hexagonal Hf (hafnium metal) (#194), vacancy-mediated migration of cobalt, on Hf's site, paired with a vacancy of Hf / r2SCAN meta-GGA (remark: this method missed its lab check on differences between solutes; a lower path may be missing; may be too low, as another hop didn't converge) / Ea for diffusion, equilibrium cv 3.26 eV / activation energy of diffusion at a fixed vacancy concentration 0.74 eV
tetragonal TiAl3 (titanium trialuminide) (#139), vacancy-mediated migration of palladium, on Al's site, paired with a vacancy of Al, rich limits set by the pure elements or spontaneous vacancies, ignoring other compounds / optB86b-vdW on r2SCAN geometries (remark: the same calculation in r2SCAN missed its lab check; diffusion in real samples may be far faster) / activation energy of diffusion with equilibrium vacancies, Ti-rich 2.82 eV / activation energy of diffusion with equilibrium vacancies, Al-rich 3.36 eV
hexagonal NbN (niobium(III) nitride) (#187), vacancy-mediated migration of cobalt, on Nb's site, paired with a vacancy of Nb, rich limits set by the pure elements or spontaneous vacancies, ignoring other compounds / optB86b-vdW on r2SCAN geometries (remark: the same calculation in r2SCAN missed its lab check; diffusion in real samples may be far faster) / activation energy of diffusion with equilibrium vacancies, Nb-rich 5.77 eV / activation energy of diffusion with equilibrium vacancies, N-rich 3.09 eV
hexagonal TaSi2 (tantalum disilicide) (#180), vacancy-mediated migration of lithium, on Si's site, paired with a vacancy of Si, rich limits set by the pure elements or spontaneous vacancies, ignoring other compounds / optB86b-vdW on r2SCAN geometries (remark: the same calculation in r2SCAN missed its lab check; a lower, disordered structure isn't counted; diffusion in real samples may be far faster) / activation energy of diffusion with equilibrium vacancies, Ta-rich 2.00 eV / activation energy of diffusion with equilibrium vacancies, Si-rich 2.68 eV